Calculated properties

[r²SCAN] Cs2S2 (Immm), (031) surface: E_surf = 0.14 J m⁻²
[r²SCAN] Ir2CaSr3O9 (P-3m1, #164), (01-12) surface plane (remark: perhaps lowered by a distortion): E_surf = 1.10 J m⁻²
[r²SCAN] indium monosulfide (I4/mmm, #139), (101) surface plane: E_surf = 0.29 J m⁻²
[r²SCAN] chalcopyrite CuAlSe2 (I-42d), (102) surface: E_surf = 0.53 J m⁻²
[r²SCAN] beta1-ZnNi, (110) surface plane, NM calculation: E_surf = 1.89 J m⁻²
[r2SCAN+rVV10] Sr2SbH (P4/mmm, #123), (101) surface plane: E_surf = 0.66 J m⁻²
[r²SCAN] Cu2SiSe3 (Cc, #9), (010) surface plane: E_surf = 0.39 J m⁻²
[r²SCAN] Sc4O4SeS2 (Amm2, #38), (102) surface plane (remark: may be polar): E_surf = 0.95 J m⁻²